Calculated properties

Q: What does DFT-r2SCAN give for CuCs₂B₂O₅ (Cc)?
A: The calculated density is 4.52 g cm⁻³, the energy relative to competing phases is 107 meV per atom and the E_coh is 5.17 eV/atom.

Q: What does DFT-r2SCAN give for CrSeI (F4̄3m)?
A: The formation energy from the elements is -0.74 eV/atom.

Task: estimate the DFT-PBE result for Ca₃Ge₄B₁₂ (P2/m).
Answer: formation energy from the elements -0.32 eV/atom

Task: estimate the DFT-PBE result for Ga2SeS2 (Imm2).
Answer: volume 23.9 Å3/atom